| Crystal | Space group | Method | Remark | Formation energy per atom [eV per atom] |
|---|---|---|---|---|
| kesterite-type Cu2HgSnSe4 | - | DFT (PBEsol) | - | -0.26 |
| ScAg2BiS4 | P2/m | DFT-LDA | doubtful: it includes the strain energy of another functional's geometry | -0.76 |